According to r2SCAN on HSE06 geometries, a substitutional La impurity at the Zr site (La_Zr) in HfZrO₄ (hafnium zirconium oxide) in Pc, No. 7 (polar orthorhombic phase, Hf and Zr in alternate (001) planes, charge +1, spin 1, about C1 symmetry, nucleus: Zr with 7 O at 2.02 to 2.28 Å, 7.23 Å from the atom with the most spin) (remark: a lower, rearranged state exists; the defect's images may have set the spin's place) has an e²qQ/h (⁹¹Zr) of 35.2 MHz and an atomic spin population (Voronoi partitioning) of -0.012 electrons.